Relaxed structures from a DFT study of these cases:
- C on O's site with added H near the interface of amorphous HfO2 on amorphous In3GaZn2O8
- C on O's site near the interface of amorphous HfO2 on amorphous In3GaZn2O8

They can include metastable forms and reference structures, such as a clean host or a free molecule. Learned potentials proposed many of the starting structures, and made any amorphous part.

A periodic cell (CGa10Hf40In30O159Zn20, charge +4), relaxed in r2SCAN:
260
Lattice="11 0 0 0 11 0 0 0 26.6804" pbc="T T T"
In 1.736 9.255 0.3
O 4.367 5.727 0.364
O 5.104 10.984 0.517
O 3.477 8.246 0.749
Ga 0.845 4.083 0.756
O 10.515 5.388 0.918
In 9.635 1.829 0.956
Zn 5.063 1.861 1.054
O 0.418 7.776 1.153
O 6.985 5.29 1.439
Zn 6.915 7.385 1.454
O 7.444 9.635 1.499
O 8.865 7.328 1.627
In 9.628 9.383 1.811
O 0.57 2.616 1.917
O 0.706 10.2 1.935
In 1.861 0.949 2.017
O 1.937 5.025 2.029
In 4.855 9.484 1.964
In 3.651 6.485 2.134
Zn 7.227 0.409 2.247
In 8.87 5.24 2.314
O 3.55 2.167 2.367
Zn 5.896 4.098 2.444
Ga 0.732 6.441 2.425
O 9.245 0.399 2.476
O 6.362 2.239 2.533
O 9.112 3.18 2.737
O 5.382 7.59 2.784
O 3.136 10.406 2.949
Zn 3 3.764 3.311
O 2.116 7.303 3.343
O 4.574 4.985 3.494
O 5.797 10.679 3.523
Zn 4.312 0.902 3.731
O 10.518 5.842 3.675
In 1.565 9.228 3.725
Zn 7.741 2.39 3.923
In 10.953 3.416 3.932
O 10.286 9.059 3.915
O 0.673 1.288 4.221
O 7.887 5.587 4.225
In 9.965 0.108 4.499
In 5.777 6.53 4.635
In 9.247 7.336 4.637
O 8.015 0.643 4.899
O 1.831 3.796 4.861
O 7.29 8.021 4.927
In 6.648 9.885 5.26
O 3.523 1.41 5.373
O 7.021 3.035 5.633
O 9.753 3.627 5.618
O 3.868 6.848 5.741
Ga 8.045 4.598 5.816
O 1.868 9.187 5.798
In 1.549 1.401 6.132
In 2.602 5.226 6.17
O 6.266 5.415 6.321
O 4.748 9.692 6.328
O 10.724 0.049 6.504
O 9.89 7.883 6.548
Ga 3.395 8.424 6.509
Ga 4.237 0.424 6.736
Zn 5.42 3.513 6.745
In 7.604 1.366 6.87
Zn 0.284 9.162 6.908
O 7.494 10.294 7.138
O 0.932 5.537 7.341
O 5.55 1.514 7.371
O 3.762 4.131 7.463
O 8.725 5.253 7.473
In 10.536 3.96 7.587
O 2.724 0.453 7.775
O 0.808 2.287 7.916
Ga 9.053 7.027 7.884
O 9.06 2.244 8.023
Zn 6.37 5.955 8.113
O 2.938 8.125 8.339
In 10.32 0.52 8.517
O 6.283 3.982 8.72
O 7.425 7.559 8.656
Zn 1.194 6.553 8.911
O 0.524 9.685 8.868
In 6.966 9.724 9.016
Zn 5.359 1.255 9.344
Zn 2.095 2.044 9.332
O 10.238 6.959 9.309
In 2.634 10.033 9.298
In 8.036 3.307 9.534
In 4.335 4.374 9.492
O 7.224 0.963 9.586
O 4.847 10.321 9.623
O 9.048 9.869 9.717
O 10.061 4.173 9.779
O 3.973 2.39 9.905
O 5.267 6.358 9.873
O 2.612 5.515 10.003
Ga 10.515 8.705 10.236
In 3.529 7.398 10.273
O 10.329 1.104 10.504
O 2.286 0.447 10.744
O 1.246 7.663 10.684
Ga 9.705 5.784 10.82
In 7.055 7.128 10.778
O 7.861 5.193 10.859
O 1.588 2.922 11.118
In 8.421 0.392 11.175
O 6.59 9.091 11.163
O 9.085 7.514 11.443
In 10.498 2.936 11.539
O 8.296 2.583 11.62
O 3.479 8.972 11.61
Ga 5.046 10.07 11.59
Zn 0.708 0.312 11.788
In 1.913 4.818 11.839
In 3.529 1.922 11.93
O 4.151 4.066 12.055
O 10.9 9.546 12.05
O 5.43 0.883 12.24
Zn 7.182 3.863 12.292
O 10.738 5.024 12.253
In 1.55 8.243 12.694
O 10.845 1.51 13.115
O 5.915 6.376 13.087
O 8.209 10.755 13.096
O 2.811 6.481 13.178
In 9.324 8.613 13.189
Ga 4.249 5.308 13.34
C 6.876 5.455 13.326
O 2.623 1.036 13.591
O 5.165 9.857 13.63
O 1.658 3.978 13.813
O 7.967 5.786 13.768
O 10.935 7.294 13.779
Zn 6.039 8.208 14.117
Hf 6.374 0.452 14.215
Zn 3.37 10.389 14.35
Zn 9.689 0.549 14.378
Hf 0.158 5.376 14.45
Hf 1.21 2.143 14.617
O 7.861 8.432 14.56
O 2.231 8.776 14.669
O 5.277 2.063 15.089
O 10.516 3.348 15.084
O 4.305 5.291 15.14
O 0.368 0.2 15.449
O 8.086 0.728 15.38
Hf 3.126 7.148 15.528
Zn 8.181 6.878 15.645
O 4.932 8.017 15.711
O 9.703 5.729 15.8
O 1.472 5.972 15.935
Hf 5.692 3.974 15.984
O 5.83 10.796 16.119
O 2.394 2.401 16.241
O 3.055 10.742 16.279
O 7.452 2.967 16.436
O 6.811 5.562 16.455
Hf 9.255 3.897 16.618
Hf 1.246 9.889 16.689
Hf 4.307 1.2 16.869
O 7.626 7.957 17.207
Hf 7.806 1.011 17.322
O 2.525 7.916 17.336
Hf 5.831 9.013 17.27
O 4.532 3.487 17.426
O 10.786 8.289 17.368
O 0.185 4.21 17.634
O 9.485 10.763 17.695
Hf 2.067 3.373 17.95
Hf 0.832 6.554 17.878
O 9.351 2.224 18.09
O 8.715 4.878 18.247
O 5.946 1.362 18.263
Hf 7.08 6.126 18.437
Hf 9.053 8.87 18.404
O 5.308 7.471 18.49
O 4.513 10.007 18.522
O 7.235 10.127 18.519
O 1.274 10.745 18.466
O 3.369 1.856 18.661
O 2.268 5.232 18.797
O 0.929 2.211 19.154
Hf 10.506 0.636 19.264
O 5.999 4.817 19.325
Hf 5.242 3.023 19.523
Hf 10.137 3.786 19.508
Hf 3.659 8.235 19.481
O 10.742 5.933 19.57
O 8.376 7.281 19.589
O 1.524 7.735 19.715
O 10.064 9.554 20.007
Hf 5.936 10.789 20.083
Hf 2.515 0.736 20.154
O 6.858 2.428 20.501
O 9.828 2.019 20.671
O 8.72 4.554 20.728
O 4.528 1.104 20.75
Hf 1.581 5.814 20.757
O 3.649 6.665 20.754
O 2.706 9.764 20.755
O 5.088 9.122 20.921
O 0.633 0.24 21.026
O 0.511 4.042 21.09
O 4.291 3.74 21.173
Hf 9.319 6.389 21.226
Hf 0.71 9.122 21.255
O 7.372 10.68 21.402
O 2.296 1.971 21.763
O 0.152 7.027 21.913
Hf 7.532 3.491 22.011
Hf 0.297 2.158 22.149
O 8.052 7.641 22.155
Hf 4.442 5.532 22.302
O 6.448 5.21 22.402
O 2.292 5.661 22.619
Hf 4.162 2.187 22.708
Hf 3.928 9.155 22.657
Hf 8.216 9.557 22.72
O 10.239 9.429 22.812
O 1.989 8.597 22.85
O 4.2 0.061 23.132
O 8.888 5.382 23.101
O 6.221 2.374 23.243
O 8.956 2.62 23.263
O 4.856 7.398 23.305
O 0.603 0.696 23.745
O 4.066 4.07 23.663
O 0.481 3.276 23.84
Hf 7.278 6.604 23.851
Hf 1.376 6.907 23.907
O 7.283 8.667 24.311
O 8.64 10.943 24.281
O 3.235 1.856 24.592
Hf 9.76 4.215 24.568
Hf 7.537 1.71 24.697
Hf 10.523 10.261 24.738
O 6.148 0.203 24.926
O 10.945 5.927 24.93
O 3.776 9.204 24.873
O 5.763 5.795 25.016
O 2.822 6.321 25.105
Hf 4.143 0.128 25.287
Hf 1.201 1.899 25.303
O 0.607 8.518 25.269
O 8.065 3.518 25.479
O 8.415 6.265 25.526
Hf 3.881 4.311 25.64
Hf 4.51 7.384 25.636
Hf 7.282 9.9 26.112
O 10.87 0.565 26.235
O 10.614 3.118 26.203
O 9.3 9.152 26.238
O 5.33 3.133 26.341
O 2.185 3.513 26.311
Zn 6.782 4.681 26.312
Hf 10.038 7.118 26.385
O 2.403 0.308 26.526
O 6.051 8.29 26.6
O 7.926 0.971 26.664

A periodic cell (CGa10Hf40In30O159Zn20), relaxed in r2SCAN:
260
Lattice="11 0 0 0 11 0 0 0 26.6804" pbc="T T T"
O 4.342 5.733 0.327
In 1.723 9.245 0.261
O 5.067 10.998 0.512
Ga 0.835 4.079 0.742
O 3.471 8.252 0.729
O 10.506 5.389 0.906
In 9.62 1.829 0.953
Zn 5.077 1.866 1.081
O 0.398 7.783 1.124
O 7.005 5.29 1.428
Zn 6.905 7.382 1.421
O 7.416 9.649 1.477
O 8.851 7.333 1.577
In 9.616 9.38 1.793
O 0.584 2.609 1.911
O 0.707 10.206 1.905
In 1.882 0.95 1.994
O 1.942 5.045 1.981
In 4.869 9.498 1.961
In 3.664 6.496 2.115
Zn 7.226 0.409 2.284
In 8.885 5.256 2.34
O 3.576 2.154 2.412
Ga 0.736 6.453 2.4
O 9.239 0.396 2.477
O 6.428 2.264 2.517
Zn 5.932 4.108 2.464
O 9.146 3.191 2.763
O 5.391 7.6 2.757
O 3.139 10.407 2.935
Zn 3.036 3.79 3.292
O 2.119 7.33 3.295
O 4.607 5.013 3.473
O 5.798 10.7 3.541
O 10.514 5.915 3.66
In 1.549 9.242 3.705
Zn 4.263 0.856 3.822
O 10.276 9.082 3.886
Zn 7.757 2.433 3.975
In 0.01 3.386 3.973
O 0.715 1.273 4.244
O 7.899 5.615 4.239
In 9.966 0.124 4.509
In 5.794 6.579 4.66
In 9.256 7.37 4.675
O 1.874 3.937 4.794
O 8.028 0.692 4.946
O 7.304 8.1 4.852
In 6.663 9.944 5.323
O 3.535 1.354 5.481
O 9.823 3.678 5.633
O 7.08 3.099 5.691
O 3.866 6.923 5.661
O 1.879 9.298 5.757
Ga 8.109 4.657 5.865
In 1.577 1.173 6.21
In 2.647 5.274 6.2
O 4.771 9.72 6.331
O 6.342 5.527 6.373
O 10.704 0.041 6.502
Ga 3.387 8.474 6.526
O 9.92 7.94 6.551
Ga 4.293 0.424 6.901
Zn 5.526 3.598 6.873
In 7.656 1.42 6.974
Zn 0.352 9.162 6.973
O 7.491 10.346 7.202
O 5.595 1.582 7.425
O 3.849 4.243 7.496
O 8.85 5.321 7.455
O 1.064 5.565 7.463
In 10.641 4 7.637
O 2.769 0.315 7.897
O 0.913 2.277 7.9
Ga 9.169 7.065 7.947
O 9.134 2.33 8.054
Zn 6.39 6.09 8.182
O 2.897 8.095 8.267
In 10.38 0.582 8.538
O 6.366 4.091 8.781
O 7.564 7.577 8.756
O 0.553 9.757 8.844
Zn 1.526 6.725 8.986
In 7.069 9.706 9.114
Zn 2.21 1.936 9.328
O 10.455 7.039 9.275
Zn 5.47 1.339 9.445
In 4.347 4.487 9.543
In 2.694 9.8 9.523
O 5.021 10.401 9.613
O 7.343 1.164 9.67
In 8.086 3.391 9.672
O 9.11 10.029 9.719
O 10.132 4.263 9.752
O 5.312 6.44 9.848
O 4.048 2.477 9.915
Ga 10.559 8.805 10.24
O 2.699 5.643 10.275
O 10.537 1.184 10.482
O 2.377 0.47 10.727
O 1.381 8.02 10.705
Ga 9.851 5.916 10.762
In 7.048 7.072 11.022
O 8.064 5.262 11.099
In 3.793 7.202 11.148
In 8.619 0.566 11.229
O 1.741 2.991 11.187
O 6.711 9.125 11.214
O 9.199 7.665 11.328
In 10.699 3.041 11.508
O 8.61 2.688 11.626
O 3.595 9.174 11.595
Ga 5.195 10.159 11.583
Zn 0.839 0.38 11.859
In 3.578 1.938 11.957
O 10.837 9.701 12.06
O 5.473 0.949 12.246
O 4.108 4.065 12.245
In 2.097 4.793 12.176
O 10.92 5.245 12.158
O 5.419 6.801 12.574
Zn 8.025 4.076 12.79
In 1.332 8.326 12.787
O 10.808 1.516 13.1
In 9.139 8.828 13.075
O 8.173 10.795 13.089
O 2.617 6.62 13.2
Ga 5.095 5.143 13.367
O 2.554 0.983 13.555
O 5.211 9.932 13.681
C 6.501 3.894 13.866
O 10.688 7.497 13.861
O 1.203 3.921 13.975
Zn 5.86 8.125 13.986
O 7.715 7.794 14.081
Hf 6.324 0.532 14.255
O 9.124 4.631 14.348
Zn 3.347 10.367 14.323
Hf 10.934 5.575 14.351
Zn 9.678 0.712 14.56
Hf 1.092 2.015 14.688
O 2.189 8.787 14.677
O 4.29 5.344 15.085
O 5.086 1.958 15.157
O 8.011 0.558 15.43
Hf 3.106 7.019 15.37
O 0.38 10.945 15.371
Zn 8.29 6.755 15.527
O 10.312 2.454 15.596
O 4.867 8.026 15.659
O 1.443 5.935 15.806
Hf 5.685 3.898 15.944
O 9.956 5.943 16.226
O 5.807 10.786 16.191
O 2.345 2.274 16.252
O 6.962 5.435 16.294
O 3.052 10.668 16.285
Hf 9.157 3.882 16.396
O 7.355 2.841 16.575
Hf 1.272 9.742 16.658
Hf 4.24 1.136 16.893
O 7.609 7.933 17.052
Hf 5.781 8.95 17.203
O 2.466 7.827 17.3
Hf 7.737 0.94 17.368
O 4.383 3.404 17.404
O 10.753 8.276 17.372
O 0.114 4.107 17.557
Hf 0.605 6.389 17.635
O 9.44 10.688 17.676
Hf 2.021 3.3 17.909
O 8.624 4.692 18.198
O 5.87 1.27 18.348
O 9.219 2.084 18.262
Hf 7.077 6.04 18.296
Hf 9.01 8.815 18.346
O 5.271 7.394 18.412
O 4.448 9.913 18.52
O 7.184 10.029 18.536
O 1.236 10.67 18.474
O 3.299 1.804 18.702
O 2.135 5.191 18.713
O 0.857 2.154 19.14
Hf 10.453 0.574 19.237
O 5.936 4.771 19.163
Hf 3.556 8.145 19.346
Hf 10.04 3.685 19.413
Hf 5.177 2.984 19.459
O 10.649 5.877 19.501
O 8.301 7.19 19.495
O 1.454 7.724 19.757
O 9.973 9.476 20.013
Hf 2.455 0.657 20.133
Hf 5.864 10.698 20.054
O 6.785 2.47 20.513
Hf 1.498 5.782 20.634
O 3.603 6.58 20.645
O 9.788 1.953 20.715
O 8.681 4.502 20.708
O 2.688 9.698 20.742
O 4.487 1.04 20.758
O 5.057 9.04 20.914
O 0.592 0.182 21.023
O 0.449 4.003 21.047
O 4.244 3.707 21.13
Hf 9.269 6.341 21.13
Hf 0.667 9.065 21.202
O 7.306 10.669 21.396
O 2.266 1.929 21.74
O 0.071 6.978 21.888
Hf 7.487 3.486 22
Hf 0.275 2.155 22.09
O 8.018 7.613 22.097
Hf 4.368 5.506 22.218
O 6.387 5.206 22.357
O 2.238 5.638 22.533
Hf 3.881 9.131 22.592
Hf 4.129 2.151 22.657
Hf 8.187 9.528 22.669
O 1.938 8.562 22.831
O 10.201 9.395 22.81
O 4.167 0.028 23.122
O 8.829 5.344 23.076
O 6.175 2.365 23.259
O 8.897 2.6 23.284
O 4.779 7.366 23.275
O 4.019 4.056 23.621
O 0.584 0.673 23.733
O 0.426 3.254 23.823
Hf 7.245 6.583 23.797
Hf 1.336 6.861 23.828
O 7.252 8.645 24.266
O 8.599 10.915 24.262
Hf 9.714 4.202 24.547
O 3.207 1.839 24.565
Hf 7.51 1.704 24.683
Hf 10.493 10.244 24.698
O 6.12 0.186 24.92
O 10.916 5.904 24.903
O 3.728 9.193 24.867
O 5.746 5.784 24.991
O 2.792 6.298 25.054
O 0.571 8.497 25.246
Hf 4.115 0.116 25.264
Hf 1.163 1.889 25.273
O 8.036 3.507 25.495
O 8.394 6.266 25.486
Hf 3.858 4.304 25.595
Hf 4.476 7.375 25.595
Hf 7.269 9.891 26.081
O 10.835 0.561 26.211
O 10.591 3.119 26.202
O 9.276 9.145 26.219
O 5.293 3.135 26.346
O 2.164 3.506 26.281
Zn 6.751 4.686 26.305
Hf 10.021 7.11 26.353
O 2.379 0.308 26.512
O 7.917 0.961 26.646
O 6.034 8.282 26.562

A periodic cell (CGa10Hf40In30O159Zn20, charge +4), relaxed in r2SCAN:
260
Lattice="11 0 0 0 11 0 0 0 26.6804" pbc="T T T"
O 4.307 5.789 0.344
In 1.712 9.309 0.299
O 5.096 0.013 0.522
O 3.46 8.302 0.747
Ga 0.82 4.124 0.763
O 10.487 5.426 0.891
In 9.622 1.855 0.981
Zn 5.083 1.897 1.075
O 0.393 7.821 1.145
O 6.966 5.327 1.439
Zn 6.898 7.428 1.443
O 7.416 9.672 1.498
O 8.847 7.367 1.611
In 9.619 9.412 1.823
O 0.562 2.649 1.914
O 0.704 10.242 1.942
O 1.919 5.065 2.025
In 4.85 9.528 1.997
In 1.862 0.991 2.053
In 3.651 6.519 2.149
Zn 7.226 0.415 2.325
In 8.861 5.271 2.31
O 3.565 2.196 2.384
Ga 0.725 6.489 2.419
O 9.236 0.421 2.501
Zn 5.929 4.114 2.482
O 6.38 2.256 2.56
O 9.113 3.209 2.737
O 5.378 7.624 2.78
O 3.141 10.448 2.967
Zn 3.012 3.803 3.309
O 2.111 7.35 3.322
O 4.585 5.016 3.482
O 5.807 10.698 3.57
O 10.511 5.875 3.662
In 1.568 9.268 3.739
Zn 4.326 0.935 3.766
In 10.971 3.438 3.941
O 10.291 9.081 3.911
Zn 7.777 2.4 3.961
O 0.71 1.299 4.22
O 7.886 5.597 4.221
In 9.992 0.127 4.525
In 5.792 6.55 4.649
In 9.255 7.356 4.652
O 1.852 3.826 4.853
O 7.3 8.051 4.911
O 8.044 0.649 4.956
In 6.682 9.91 5.326
O 3.561 1.427 5.418
O 9.759 3.587 5.611
O 7.05 3.037 5.66
O 3.876 6.846 5.711
Ga 8.059 4.611 5.821
O 1.902 9.195 5.798
In 1.59 1.399 6.153
In 2.644 5.21 6.204
O 6.289 5.434 6.337
O 4.767 9.709 6.31
O 10.787 0.05 6.503
O 9.896 7.932 6.544
Ga 3.433 8.425 6.5
Ga 4.279 0.431 6.782
Zn 5.473 3.517 6.769
In 7.647 1.387 6.945
Zn 0.338 9.144 6.931
O 7.5 10.312 7.228
O 5.592 1.518 7.419
O 8.793 5.283 7.417
O 0.969 5.488 7.362
O 3.806 4.099 7.48
In 10.537 3.926 7.6
O 2.77 0.447 7.822
O 0.877 2.286 7.941
Ga 9.073 7.045 7.877
O 9.106 2.247 8.093
Zn 6.445 5.946 8.149
O 3.034 8.121 8.318
In 10.402 0.527 8.514
O 6.39 3.982 8.734
O 7.489 7.5 8.736
O 0.594 9.672 8.863
Zn 1.2 6.347 9.013
In 7.065 9.604 9.099
O 10.292 6.99 9.262
In 2.703 9.985 9.325
Zn 5.434 1.183 9.384
Zn 2.188 1.999 9.367
In 4.421 4.304 9.497
O 4.932 10.275 9.604
O 7.296 1.103 9.731
In 8.058 3.275 9.71
O 9.121 9.92 9.735
O 10.137 4.202 9.753
O 5.317 6.271 9.858
O 4.079 2.346 9.984
O 2.681 5.38 10.094
In 3.561 7.284 10.196
Ga 10.577 8.703 10.21
O 10.517 1.096 10.489
O 1.288 7.555 10.652
O 2.385 0.399 10.786
Ga 9.82 5.838 10.757
O 8.015 5.151 11.027
In 6.984 6.96 11.049
O 6.614 8.979 11.138
In 8.611 0.495 11.188
O 1.731 2.875 11.189
O 9.129 7.512 11.425
In 10.684 2.939 11.511
O 3.465 8.885 11.496
Ga 5.053 9.894 11.541
O 8.569 2.659 11.736
Zn 0.808 0.27 11.85
In 3.621 1.814 11.994
In 2.094 4.722 12.033
O 0.023 9.49 11.995
O 10.869 5.094 12.178
O 5.414 0.597 12.33
O 4.14 3.919 12.344
In 1.629 8.142 12.644
Zn 8.281 4.32 12.739
O 6.018 6.317 12.914
O 8.279 10.56 12.975
O 10.88 1.434 13.136
In 9.391 8.668 13.118
O 2.898 6.371 13.264
Ga 4.559 5.336 13.381
O 5.191 9.502 13.612
O 2.711 0.95 13.678
O 6.786 2.171 13.697
O 10.942 7.324 13.801
O 1.333 3.882 13.929
Hf 6.588 10.899 14.03
Zn 6.005 7.79 14.126
C 6.423 3.101 14.251
Zn 3.442 10.246 14.329
O 9.043 4.725 14.375
Hf 0.011 5.438 14.384
O 7.861 8.307 14.44
O 2.268 8.665 14.598
Zn 9.764 0.823 14.681
Hf 1.219 1.996 14.684
O 4.372 5.292 15.243
O 0.426 0.012 15.436
O 8.081 0.448 15.399
Hf 3.082 7.038 15.507
O 10.402 2.64 15.552
Zn 8.413 6.894 15.568
O 4.857 2.381 15.771
O 4.911 7.913 15.757
O 1.49 5.813 15.895
O 5.784 10.777 16.058
O 10.002 5.968 16.235
O 3.048 10.564 16.249
Hf 5.691 4.122 16.28
O 7.103 5.559 16.264
O 2.308 2.289 16.371
O 7.405 2.876 16.392
Hf 9.146 3.962 16.447
Hf 1.236 9.778 16.735
Hf 4.182 1.008 16.979
O 7.571 7.9 17.174
Hf 5.76 8.992 17.216
Hf 7.739 0.974 17.299
O 2.396 7.859 17.308
O 10.709 8.318 17.394
O 10.96 4.161 17.676
Hf 0.575 6.44 17.673
O 9.428 10.733 17.709
Hf 1.79 3.355 17.945
O 9.183 2.144 18.234
O 5.906 1.343 18.331
O 5.553 4.502 18.254
O 8.47 4.725 18.26
Hf 7.031 6.161 18.28
Hf 8.993 8.868 18.409
O 5.276 7.445 18.496
O 4.431 10.02 18.472
O 7.159 10.076 18.5
O 1.259 10.748 18.481
O 3.42 2.132 18.657
O 2.102 5.213 18.72
O 0.874 2.142 19.193
Hf 10.412 0.621 19.287
Hf 9.891 3.751 19.504
O 10.61 5.986 19.515
O 8.232 7.241 19.542
Hf 3.555 8.226 19.472
Hf 5.225 2.959 19.619
O 1.484 7.809 19.807
O 9.973 9.55 20.038
Hf 2.458 0.799 20.115
Hf 5.872 10.712 20.056
O 6.892 2.739 20.522
O 4.538 1.147 20.712
O 9.767 2.005 20.725
O 8.61 4.645 20.75
Hf 1.468 5.843 20.667
O 3.609 6.612 20.665
O 2.696 9.84 20.755
O 5.023 9.09 20.901
O 0.615 0.269 21.027
O 0.391 4.066 21.033
O 4.34 3.839 21.167
Hf 9.252 6.457 21.196
Hf 0.683 9.159 21.253
O 7.314 10.746 21.36
O 2.287 2.037 21.718
O 0.072 7.062 21.909
Hf 0.268 2.218 22.132
O 8.021 7.721 22.142
Hf 7.492 3.67 22.161
Hf 4.329 5.63 22.341
O 6.354 5.363 22.375
O 2.197 5.703 22.545
Hf 4.132 2.241 22.724
Hf 3.872 9.237 22.66
Hf 8.192 9.643 22.698
O 1.949 8.644 22.843
O 10.206 9.479 22.817
O 4.19 0.134 23.126
O 8.775 5.398 23.11
O 6.181 2.456 23.261
O 8.932 2.684 23.305
O 4.785 7.483 23.294
O 0.584 0.746 23.744
O 3.99 4.116 23.653
O 0.455 3.327 23.832
Hf 7.215 6.71 23.857
Hf 1.312 6.943 23.867
O 8.618 0.013 24.264
O 7.241 8.765 24.277
O 3.21 1.906 24.589
Hf 9.739 4.253 24.586
Hf 7.516 1.763 24.725
Hf 10.494 10.307 24.734
O 6.122 0.271 24.932
O 10.888 5.979 24.906
O 3.727 9.277 24.873
O 5.705 5.851 24.995
O 2.791 6.361 25.033
Hf 4.12 0.188 25.307
Hf 1.169 1.939 25.307
O 0.576 8.561 25.262
O 8.018 3.594 25.482
O 8.358 6.373 25.517
Hf 3.846 4.355 25.639
Hf 4.448 7.447 25.649
Hf 7.25 9.956 26.12
O 10.851 0.6 26.238
O 10.577 3.147 26.201
O 9.267 9.21 26.233
O 5.291 3.177 26.349
O 2.146 3.568 26.298
Zn 6.733 4.754 26.309
Hf 10.003 7.175 26.38
O 2.387 0.371 26.537
O 6.043 8.315 26.559
O 7.918 1.022 26.661
